First-principles data

Within r²SCAN, CoNiCu3 (#8) is found to have an electronic density of states near the Fermi level (within about 0.4 eV) of 0.574 states/eV per atom, a spin polarisation near the Fermi level of -49.29 %, a maximum site-projected spin moment of 1.992 μB and a total-energy difference E − E(ordered I4mm) of -0.675 meV atom⁻¹.